With PBEsol, we obtain for AgTlS (space group P-6m2) a bulk modulus of 48 GPa.